First-principles data

compound	system	method	remark	result
baddeleyite-type hafnium oxide	Co_i, spin magnetic moments of 2 and 1 μB in charge states +1 and 0, respectively, metastable in charge state 0	DD-r2SCAN	-	ΔQ (+1/0) 4.26 amu^½ Å; max. atomic displacement, +1/0 0.39 angstrom
beta-silicon nitride	Rh_Si, spin magnetic moments of 1 and 0 μB in charge states -4 and -5, respectively	DD-r2SCAN	an unsure charge correction	ΔQ (-4/-5) 2.24 amu^½ Å; max. atomic displacement, -4/-5 0.19 angstrom
silicon-I	nearest-neighbor O_i–V_Si pair, spin magnetic moments of 1 and 0 μB in charge states +1 and 0, respectively	HISS	-	ΔQ (+1/0) 5.41 amu^½ Å; max. atomic displacement, +1/0 0.68 angstrom
4H-silicon carbide	nearest-neighbor V_Si–P_C pair, on the hexagonal site of C and the quasi-cubic site of Si, magnetic moment 1 μB at charge -2 and 0 μB at charge -3, metastable configuration at charge -3	HSE	the same atoms are lower as another defect	ΔQ (-2/-3) 1.12 amu^½ Å; max. atomic displacement, -2/-3 0.13 angstrom